Simulation summary

| Formula | Case | Method | Remark | Result |
|---|---|---|---|---|
| the reaction Ru(hfac)(CO)* → Ru(CO)* + hfac* on Ru(0001) | hfac: hexafluoroacetylacetonate | harmonic transition-state theory on RPBE//rev-vdW-DF2 | the saddle has no imaginary mode on a rigid slab | log10 kf(200 °C) in s⁻¹ 5.9; log10 kf(300 °C) in s⁻¹ 7.1; log10 kf(400 °C) in s⁻¹ 8.0; common logarithm of the rate constant of the back reaction in s⁻¹ per site, at 300 °C and unit coverages 8.6 |
| BH₂F* dissociation to BH₂* + F* at the (110) surface of molybdenum | - | harmonic transition-state theory on rev-vdW-DF2 | this method missed its lab check on barriers | log10 kf(200 °C) in s⁻¹ 6.7; log10 kf(300 °C) in s⁻¹ 7.8; log10 kf(400 °C) in s⁻¹ 8.6; common logarithm of the rate constant of the back reaction in s⁻¹ per site, at 300 °C and unit coverages 4.6; log10 of the fraction of gas-phase collisions with the surface that lead to reaction at 300 °C 0.0 |